According to MACE-MPA-0 (machine-learned potential), Al3Ga2P3Se3 (Pmm2) has a bulk modulus K of 56 GPa. At the HSE06 hybrid DFT level, Ca2MgTeO6 (C2/m) shows a ΔH_f of -2.4 eV atom⁻¹.